A sheet of SrCaI4 [P2/m] (1 layer) was studied in rev-vdW-DF2, where its ionization potential equals 6.88 eV.
Within r²SCAN+SOC, Nb2IrAl3 [P63/mmc] is found to have an average volume per atom of 15.4 Å3/atom.
A (10-11) slab of Ni2PtCo2 [No. 166] (4.4 Å film) was studied in PBEsol, where its net magnetic moment μ equals 1.12 μ_B/atom.
Within MACE-MPA-0 (machine-learned potential), a neutral S-on-Sn antisite (site 1 of 3) in TiSn3NbS10 [P3m1] (45-atom cell, from the pure elements) (remark: doubtful: it includes the strain energy of another functional's geometry) is found to have a ΔE_f of 2.86 eV.
BaLaNO [Pmc21] was studied in evGW0@PBEsol (remark: doubtful: the step to a band edge, which was taken from another method's bands, may not hold here), where its theoretical largest gap near E_F equals 1.758 eV and its theoretical highest occupied to lowest unoccupied eigenvalue gap equals 1.758 eV.
A (100) slab of Sn5Se5S [No. 12] (18.3 Å film) was studied in PET-MAD-S 1.6 (machine-learned potential), where its surface energy per unit area equals 0.44 J/m².
Zn substituting for Al in In5AlN5As [P3m1] (1 in 4) was studied in r2SCAN, where its unit-cell edge length a equals 3.562 Å, its cell length c equals 17.95 Å, its mean dopant–neighbour distance over the 4 closest atoms equals 2.204 Å and its ΔV_atom/V_atom equals 0.325 %.
Within HLE17, the As_Mg defect in Al2MgO4 [No. 141] (1 in 4) is found to have a theoretical largest gap near E_F of 1.516 eV and a theoretical highest occupied to lowest unoccupied eigenvalue gap of 1.516 eV.
Within r2SCAN, the (10-10) surface of AlTiSiN [P63mc] (7.4 Å film) (remark: doubtful: a label or description may not fit the structure that was computed) is found to have a theoretical band gap of 0.00 eV.
Within r²SCAN+SOC, the Au_Cu defect in Al2CuNi [No. 225] (1 in 8) (remark: doubtful: it includes the strain energy of another functional's geometry) is found to have an energy of substitution of 0.27 eV.
Within HSE06, a (100) slab of InAuNi2 [No. 119] (3.8 Å film) is found to have a net magnetic moment μ of 0.41 μ_B/atom.
Within HSE06, a (100) slab of Pd7Mo [No. 139] (5.8 Å film) is found to have a theoretical band gap of 0.00 eV.
Within r2SCAN, Fe4TaHf5 [No. 123] is found to have an average volume per atom of 16.2 Å3/atom.
Within r²SCAN-L, Y2Nb16C9 [R3m] (far pair) is found to have an electronic density of states near the Fermi level (within about 0.4 eV) of 0.595 states/eV per atom.
L12 Pt3Fe was studied in PBEsol+DMFT (remark: not the ground state), where its maximum dynamically screened moment of a d shell in the paramagnetic state equals 2.894 Bohr magnetons and its largest instantaneous d-shell magnetic moment equals 3.039 Bohr magnetons.
Al2Cu4Rh4Nb3Ti3 [No. 42] was studied in r2SCAN, where its formation energy from the elements equals -0.35 eV/atom.
Ir3Sc2Y [No. 123] was studied in MGGAC, where its theoretical band gap equals 0.00 eV.
The (11-20) surface of YAlCO [R-3m] (3.4 Å film) was studied in r2SCAN, where its ionization potential equals 3.39 eV.
Within HISS, Pt substituting for Ni in Ca4NiO6 [R-3c] (1 in 4) is found to have a theoretical largest gap near E_F of 3.399 eV and a theoretical highest occupied to lowest unoccupied eigenvalue gap of 3.399 eV.
TiTeSe4O12 [No. 2] was studied in PBE0-1/3, where its median energy of optical transitions equals 9.162 eV.
The P_Te defect (site 1 of 2) in ZnY6Te3S2 [No. 12] (1 in 9) was studied in r2SCAN, where its energy of substitution equals -0.29 eV.
A (10-10) slab of Pb2Ti6O [No. 164] (20.6 Å film) was studied in HSE06, where its theoretical band gap equals 0.00 eV.
Within PBEsol, the Mn_Ta defect (site 2 of 2) in Ta4SrO11 [No. 182] (1 in 8) is found to have a theoretical largest gap near E_F of 0.813 eV and a theoretical highest occupied to lowest unoccupied eigenvalue gap of 0.307 eV.
Within HSE06, AlGaInP3 [No. 9] is found to have a min. internuclear distance of 2.357 Å.
Within LDA, Al5NiHf [No. 123] is found to have an electronic density of states near the Fermi level (within about 0.4 eV) of 0.384 states/eV per atom.
Ga substituting for Al in NaAlI4 [I-4] (1 in 8) was studied in r2SCAN, where its energy of substitution equals 0.84 eV.
Within PBEsol, Au substituting for Al (site 1 of 2) in Al4Zr2C5 [R-3m] (1 in 12) is found to have an electronic density of states near the Fermi level (within about 0.4 eV) of 0.228 states/eV per atom.
Within r2SCAN, Sr5Ge2Si [No. 140] is found to have an electronic density of states near the Fermi level (within about 0.4 eV) of 0.424 states/eV per atom.
The Pd_Pt defect (4-fold site) in Sn4AgPt3Sr2 [No. 115] (1 in 12) was studied in PBEsol, where its electronic density of states near the Fermi level (within about 0.4 eV) equals 0.459 states/eV per atom.
A neutral Ca-on-Ba antisite in BaCaN4 [C2] (24-atom cell, from the pure elements) was studied in PBEsol, where its ΔE_f equals 0.30 eV.
Within MS1, Al2SrS4 [No. 97] is found to have a m_h* (harmonic average over directions) of 1.445 m0.
Within HSE06, a neutral Mg-on-Ga antisite in MgLaGa2Al [I-4m2] (25-atom cell) is found to have an electronic density of states near the Fermi level (within about 0.4 eV) of 0.320 states/eV per atom.